Computed values

[TASK] MgSnFeF6 (space group C2), Vac_F^{0} center (site 1 of 3), 27-atom supercell: total magnetic moment per cell = 11 μB, highest spin magnetic moment among all atomic sites = 3.766 μB
[r2SCAN+D3(BJ)] ordered TaMoS2.5Se1.5 (space group P3m1), Nb_Ta center (next to 3 S and 3 Se), 1/6 substitution: electronic density of states near the Fermi level (within about 0.4 eV) = 0.357 states/eV per atom